DFT results

tetragonal PbAl2SrO6 (P4/mmm) | SevenNet-l3i5 (machine-learned potential) | G_Hill: 56.77 GPa | polycrystalline Young's modulus (Hill): 152.4 GPa | elastic constant C11: 217.3 GPa | elastic constant C12: 140.0 GPa | elastic constant C13: 124.3 GPa | elastic constant C33: 234.4 GPa
C (Fd-3m), +5.4% shear strain between [110] and [001] | PBEsol0 | theoretical band gap: 5.70 eV; vs lab value: unstrained C (diamond, Fd-3m): band gap 5.33 eV (indirect)
monoclinic ZrHfCN (P21/m), under +3.38% shear between [100] and [010] | DFT (PBEsol) | nearest-neighbor distance averaged over all atoms: 2.259 Å | distance from nitrogen to the closest atom in its first coordination shell: 2.247 Å | first-shell N bond distance (max.): 2.350 Å
CuH2 (P42/mnm) | HSEsol | theoretical band gap: 0.00 eV
orthorhombic MoW2O9 (Cmmm), -0.75% strain applied along the [010] axis | DFT (PBE) | first-shell O bond distance (max.): 1.924 Å | mean ε_trans: 0.101 %
V2STe2 (P-6m2), +5.4% shear strain between [1-100] and [11-20] | PET-OMat-S (machine-learned potential) | strain-induced change in total energy: 2.423 meV atom⁻¹ | shear stress σs: 0.738 GPa
monoclinic WPbNa6O8 (P2) | DFT (PBEsol) | mean atomic volume: 12.6 Å³/atom
VTiSe2Te2, two-dimensional crystal | DFT (PBEsol) | theoretical band gap: 0.00 eV